When a C_Si-C_Si pair in β-Si3N4 (charge +1, spin 1/2, about Cs symmetry, nucleus: N with 1 C at 1.53 Å and 2 Si at 1.76 to 1.77 Å, 2.41 Å from the atom with the most spin, mean of 2 alike) is calculated with DD-PBE0 on HSE06 geometries, the isotropic ¹⁴N hyperfine coupling a is 10.4 MHz, the axial ¹⁴N hyperfine coupling b (A∥ = a + 2b) is 2.26 MHz and the net spin on the atom (in its Voronoi cell) is 0.036 electrons. We ran r²SCAN on HSE06 geometries on a N_Ga center in GaN (charge +1, spin 1/2, about C3v symmetry, nucleus: N with 3 N at 1.45 Å, part of the defect and with the most spin) (remark: in a test radical the isotropic part was over 25% off the all-electron value) and found that its isotropic ¹⁴N hyperfine coupling a is 114 MHz and its axial ¹⁴N hyperfine coupling b (A∥ = a + 2b) is 28.1 MHz. When a Ge_N center in AlN (charge 0, spin 1/2, about C1 symmetry, nucleus: N with 4 Al at 1.87 to 1.89 Å, 3.13 Å from the atom with the most spin, mean of 2 alike) is calculated with r²SCAN on HSE06 geometries (remark: in a test radical the isotropic part was over 25% off the all-electron value), the isotropic ¹⁴N hyperfine coupling a is 6.29 MHz and the axial ¹⁴N hyperfine coupling b (A∥ = a + 2b) is 1.70 MHz. We ran HSE06 on a N_O-V_O pair in sinoite (Si2N2O) (charge 0, spin 1/2, about Cs symmetry, nucleus: N with 2 Si at 1.69 Å, part of the defect and with the most spin) and found that its isotropic ¹⁴N hyperfine coupling a is 27.3 MHz, its axial ¹⁴N hyperfine coupling b (A∥ = a + 2b) is 37.7 MHz, its quadrupole coupling eQVzz/h of ¹⁴N is 5.33 MHz, its field-gradient asymmetry η is 0.44, its net spin on the atom (in its Voronoi cell) is 0.817 electrons and its net s spin on the atom (in its PAW sphere) is 0.020 electrons.